Simulation summary

V_O with 2 added F near the a-HfO2/a-In2O3 interface, 2.0 Å into the amorphous HfO2 from interface 1 by HISS (remark: one site in one model; the same calculation in HSE06 missed its lab check) → +1/0 trap level above the valence band edge of amorphous In2O3 1.25 eV